low-density a-InGaZnO$_{4}$ (ρ = 4.75 g/cm³), O atom (bonded to 1 In and 2 Zn; 2.98 Å from the defect) at interstitial H (charge +1; as a hydroxyl; nearest metals Zn at 2.4 Å, Ga at 2.5 Å, Zn at 2.7 Å, Zn at 3.3 Å and Zn at 3.3 Å); r²SCAN (remark: such values missed their lab check; a learned potential made the glass; includes a lasting rearrangement of the glass); ¹⁷O quadrupole coupling C_Q (eQV_zz/h): 5.69 MHz; quadrupolar asymmetry parameter η$_{Q}$: 0.11